DFT results

Crystal & Symmetry & System & Functional & Remark & Result \\
\hline
Ge(111) with a single hydrogen atom chemisorbed on each first-layer germanium atom & - & etch step (*Ge)3GeH + HBr(g) → (*Ge)2GeHBr + *GeH (HBr breaking the Ge-Ge back bond), periodic slab with a lateral area of 1.25 nm² & rev-vdW-DF2//r2SCAN+rVV10 & r2SCAN+rVV10 missed its lab check on barriers & E_act (adsorbed reactants → TS) 1.45 eV; barrier height relative to the separated reactants 1.29 eV; reverse activation barrier 1.08 eV; overall Ea (max. rise from any state to a later state) 1.45 eV \\
isolated system of one neutral boron atom and one neutral zirconium atom & - & lowest-lying state found, measured from the free-atom dissociation limit & scalar-relativistic PBE0 & not checked against measurements & energy relative to the separated atoms at R = 0.4 Å 847.9 eV; energy relative to the separated atoms at R = 0.45 Å 613.8 eV; energy relative to the separated atoms at R = 0.5 Å 455.1 eV; energy relative to the separated atoms at R = 0.6 Å 265.5 eV; energy relative to the separated atoms at R = 0.7 Å 161.5 eV; energy relative to the separated atoms at R = 0.8 Å 98.10 eV \\
β-Ga2O3(010) slab with a fluorinated surface holding 11.6 F per nm² & - & reaction GaBr2* + F* + HBr(g) → GaBr3* + HF(g) at a top Ga atom (originally bonded to 3 F and 2 O), lateral cell area of 1.37 nm² & r2SCAN+rVV10 & not checked against measurements; a state may be metastable; the surface is metastable, as it has a lower form & reaction energy of the ligand uptake step 0.39 eV \\
a free-standing (110) film of 16 cation layers cut from rock salt (Fm-3m) AlN & - & bare & LDA on r2SCAN+rVV10 geometries & not checked against measurements & surface energy (mean of both faces) 3.59 J/m²; total energy minus that of bulk wurtzite (B4, P63mc) 509.8 meV per cation; energy of the crystal that it was cut from relative to the bulk wurtzite (P63mc) phase 188.1 meV per cation; magnitude of the vacuum-level step across the film 0.00 eV \\
reaction intermediate along the gas-phase insertion pathway from SiHCl3 and SiH2 to SiH3SiCl3 & - & spin singlet, original and newly formed bonds coexisting & ωB97X-D3(BJ) & - & length of the Si–H bond that is cleaved in the reaction 1.91 Å; bond order (Mayer) of the Si–H bond broken on going from reactants to products 0.26; Si–Si distance (bond formed in the reaction) 2.37 Å; Mayer bond index for the Si-Si bond formed by the reaction 0.69; Si-H bond distance (bond that forms during the reaction) 1.55 Å; Mayer bond order of the Si–H bond formed in the reaction 0.68 \\
HfSiO4 & I41/amd, no. 141 & H interstitial, charge 0, spin 1/2, about C2 symmetry, nucleus: O with 1 Si at 1.63 Å and 2 Hf at 2.12 to 2.26 Å, 2.49 Å from the atom with the most spin, mean of 2 alike & PBEsol on HSE06 geometries & this charge is never the stable one; the sign means little, as η is near 1 & ¹⁷O nuclear quadrupole coupling e²Qq/h -2.61 MHz \\
Co(CO)2(OH2)⁺ + NO⁻ channel in the electron-impact ion-pair dissociation of gas-phase Co(CO)2(NO)(OH2) & - & - & r2SCAN-D4//ωB97X-D3(BJ) & not checked against measurements & thermochemical reaction threshold ΔE(0 K) 8.69 eV \\
gaseous GaO2 & - & name: gallium dioxide & r2SCAN-D4//ωB97X-D3(BJ) & this method's mean absolute error is over its lab check's limit & AEA 3.72 eV \\